First-principles data

[r2SCAN meta-GGA] B6Co12La (R-3m, #166): average DOS within approximately ±0.4 eV of the Fermi level = 0.677 states/eV per atom, spin polarisation of the electronic states near the Fermi level = -32.75 %, maximum local spin moment = 1.351 μB; vs experimental value: ordered moment = 0.84 μB (for Co, 2 K, 18h site, conical structure, neutron diffraction)